| formula | symmetry | method | remark | lead of parallel spins over the best other order [meV per magnetic atom] |
|---|---|---|---|---|
| MnCrTi2O6 | P1 | r2SCAN+U | - | -55 |
| InVF6 | Imma | r2SCAN+U | the magnetic order is undecided | 0.0 |
| PdPtTeO6 | P312 | r²SCAN | - | -51 |
| Ni9O10 | C2/m | r2SCAN+U | - | -69.1 |
| Ba3SrTi2Re2O12 | I-42d | r²SCAN | - | -208 |
| TmMn4Ge2 | P42/mnm | r²SCAN | 4f moments left out | -218 |
| Co2FeInSe4 | I212121 | r²SCAN | - | -78 |
| Cs7Mn2F11 | Cmmm | r2SCAN+U | - | -16 |
| LiMnCrF6 | P42nm | r2SCAN+U | - | -1 |
| K2HfIrO6 | Fm-3m | r²SCAN | - | -144 |
| Mo2TcO8 | C2/m | r2SCAN+rVV10 | - | -94 |
| LiMnRuCl6 | P312 | r2SCAN+U+rVV10 | - | -12 |
| CsNaMn2As2 | P4mm | r2SCAN+rVV10 | - | -409 |
| Na2UF6 | P-3 | r2SCAN+U | the magnetic order is undecided | -0.4 |
| Li7Fe7Mo2O16 | C2/m | r2SCAN+U | - | -50 |
| MnV2O5 | Cmcm | r2SCAN+U | - | -12 |
| Ac2Ti2As2O3 | I4/mmm | r²SCAN | the magnetic order is undecided | 0.0 |
| V2O3F | Amm2 | r2SCAN+U | - | 20 |
| Fe2OF4·4H2O | C2/m | r2SCAN+U+rVV10 | - | -203 |
| CsCr2F6 | Imma | r2SCAN+rVV10 | - | 4.8 |
| NiRuF6 | R-3 | r2SCAN+rVV10 | - | -19.8 |
| Fe2O(PO4) | I41md | r2SCAN+U | - | -53 |